Q: What does PBEsol give for Sc3Ag2 [I4/mmm]?
A: The cell volume per atom is 20.4 Å³/atom.

Q: What does r2SCAN give for TaMoAsP [Imm2] (uniaxial strain ε = -0.75% along [100])?
A: The mean density of states in a window of roughly ±0.2 eV centred on EF is 0.360 states/eV per atom, the Fermi-surface average of vF is 5.005 10⁵ m/s, the elastic strain energy is 0.854 meV per atom and the uniaxial stress σ (positive in tension) is -2.248 GPa.

Q: What does PET-MAD-S 1.6 (machine-learned potential) give for WCrNi [Imma]?
A: The cell volume per atom is 12.4 Å³/atom.

Task: estimate the SevenNet-l3i5 (machine-learned potential) result for Gd2NBi [P4/nmm].
Answer: E_f -1.25 eV/atom

Task: estimate the r2SCAN result for GdY3Cu2O8 [Amm2].
Answer: maximum atom-resolved spin moment 6.908 Bohr magnetons

Q: What does r2SCAN give for Mg2Zn2S3Se [R-3m]?
A: The E_f is -1.13 eV/atom.

Q: What does MACE-MPA-0 (machine-learned potential) give for Y2MnNi4P3 [P-4m2]?
A: The elastic modulus C44 is 71.29 GPa, the polycrystalline Poisson's ratio ν (Hill average) is 0.311, the longitudinal wave velocity of the polycrystalline aggregate is 5.928 km/s, the transverse elastic wave velocity in the polycrystal is 3.106 km/s and the θD^el is 424.1 K.

Task: estimate the PBEsol result for Sc2O3 [Pbca].
Answer: E_f -3.59 eV/atom
In experiments on Sc2O3 (cubic, Ia-3), the formation enthalpy is -1909 kJ/mol.